First-principles data

According to r2SCAN, FeInPt6 (space group P4/mmm, tetragonal) has a relative change in magnetic moment per unit volumetric strain, (dM/M)/(dV/V) of 0.26 and a hydrostatic bulk modulus of 232 GPa.